Calculated properties

Task: estimate the r2SCAN meta-GGA result for Mg₃NiIr₂In₃ in P6̄2m.
Answer: wavelength (dip in reflectance) 440 nm and reflectance (dip in reflectance) 46 %

Task: estimate the r2SCAN meta-GGA result for Rb₂Cd(SeO₃)₂ in R3̄m.
Answer: electrons per atom (filled shells, Rb 4p) 6.0, band centre from the valence band top (filled shells, Rb 4p) -8.90 eV, electrons per atom (filled shells, Cd 4d) 10, band centre from the valence band top (filled shells, Cd 4d) -6.13 eV, electrons per atom (filled shells, Se 4p) 2.2 and band centre from the valence band top (filled shells, Se 4p) -4.41 eV

Task: estimate the HSE06 hybrid DFT result for Cs6PbCl8 in R-3.
Answer: computed band gap 5.45 eV

Q: What does r2SCAN+U give for Y₃MnO₇ in C222₁?
A: The other spins edge below the valence band top is 0.05 eV and the other spins edge above the conduction band bottom is 1.42 eV.

Q: What does r2SCAN+rVV10 give for La₄PtAsS₂ in P2/m?
A: The plasma frequency is 2.19 eV, the rms Fermi velocity is 2.80 ×10⁵ m/s, the resistivity times mean free path is 30.5 ×10⁻¹⁶ Ω m², the lowest plasma frequency is 1.70 eV, the highest plasma frequency is 2.52 eV and the resistivity times mean free path along best axis is 23.8 ×10⁻¹⁶ Ω m².

Task: estimate the r2SCAN+rVV10 shifted to the HSE06 gap result for WOBr₄ in I4/m.
Answer: refractive index at long wavelengths 2.83, electronic permittivity 8.01, refractive index at 589 nm 4.22, birefringence at long wavelengths 0.281, birefringence at 589 nm 1.131 and onset of direct absorption at 1 per μm 1.72 eV

Q: What does r2SCAN+U give for CoFeSbO₆ in P3̄1c?
A: The net moment is 0.67 μB per atom.

Q: What does r2SCAN meta-GGA give for Cs₂Li₂PuO₆ in R3̄m?
A: The field gradient Vzz (Cs) is 3.00 ×10²¹ V/m², the field gradient's asymmetry (Cs) is 0.00, the quadrupole coupling size (Cs) is 0.249 MHz, the highest NQR line (Cs) is 0.053 MHz, the field gradient Vzz (Li) is 0.42 ×10²¹ V/m² and the field gradient's asymmetry (Li) is 0.00.